DFT results

Ga2TeS4 (C2/m)
functional: DFT (LDA)
remark: doubtful: the cell and its end members may not have kept one structure
mixing energy relative to Ga<sub>2</sub>Te<sub>5</sub> and Ga<sub>2</sub>S<sub>5</sub> in the C2/m structure: -95.24 meV atom⁻¹

monoclinic Ga<sub>2</sub>Te<sub>2</sub>S<sub>3</sub> (C2/m)
functional: DFT (LDA)
remark: doubtful: the cell and its end members may not have kept one structure
mixing energy relative to Ga<sub>2</sub>Te<sub>5</sub> and Ga<sub>2</sub>S<sub>5</sub> in the C2/m structure: -9.017 meV atom⁻¹